First-principles data

single Ag atom on freestanding pristine monolayer 1H-MoSe₂, at the transition state for passing through by r2SCAN+rVV10 => distance from the sheet's mid-plane 0.00 Å, atoms-in-molecules (AIM) charge on Ag 0.10 e, local magnetic moment on the Ag atom from Hirshfeld partitioning 0.03 μB, total spin magnetic moment 1 μB, minimum Ag–Se separation 2.50 Å, minimum Ag–Mo separation 2.54 Å
PSG with a cation fraction P/(P + Si) of 1/9 (model Si₃₂P₄O₇₄), reaction P-O + HCl → P-Cl + H-O of one molecule with one P-O bond, at one 1.58 Å bond picked for a low product, with the attacked P bonded to 4 O, and the leaving O to 1 P and 1 Si at an angle of 143° to the bond by transition-state theory on r2SCAN+rVV10 (remark: not checked against measurements; the glass is a bond-switching model; may be several orders of magnitude too high; rough, as the saddle's unstable mode wasn't resolved; no tunnelling or back reaction) => common logarithm of the rate constant in s⁻¹ at T = 25 °C, given a molecule neighboring the bond -33.8, base-10 logarithm of the per-bond reaction rate in s⁻¹ under equilibrium with the gas phase (p = 1 bar, T = 25 °C) -39.1